DFT results

LDA gives ordered AgTaSe2.5S0.5 [Cm] (remark: doubtful: it includes the strain energy of another functional's geometry) an excess enthalpy over a mechanical mixture of Cmcm AgTaS3 and Cmcm AgTaSe3 of 8.339 meV per atom.